a-InGaZnO4 slab with 6.9 surface OH per nm², reaction [C4H9S]* + Ru(EtCp)2 → EtCp* + [C4H9S]Ru(EtCp) (Ru(EtCp)2 = bis(ethylcyclopentadienyl)ruthenium) at a full inhibitor layer of butanethiol (bound by BuSH + OH* → C4H9S* + H2O; 5.2 per nm²), less one molecule per cell,, 1.16 nm² surface unit cell, gas-phase pressure of 10 Pa | transition-state theory on rev-vdW-DF2//r2SCAN+rVV10 (remark: not checked against measurements; a lower path may exist; from a constrained structure, not a true saddle; one patch of a glass that a learned potential made; the slab has a lower form; with estimated vibrations) | log10 of the rate constant of the reaction from the adsorbed state in s⁻¹ (250 °C) -30.1